{"formula": "amorphous InGaZnO4 (a-InGaZnO4)", "case": "O atom (bonded to 1 In, 1 Ga and 1 Zn; 3.02 Å from the defect) at interstitial H (charge -1; as H on metal; nearest metals Zn at 1.7 Å, In at 2.1 Å, Zn at 2.9 Å, Ga at 3.0 Å and In at 3.2 Å)", "xc": "LAK on r2SCAN geometries", "remark": "such values missed their lab check; a learned potential made the glass; usually not the lowest form at this charge; includes a lasting rearrangement of the glass", "¹⁷O C_Q [MHz]": 4.43}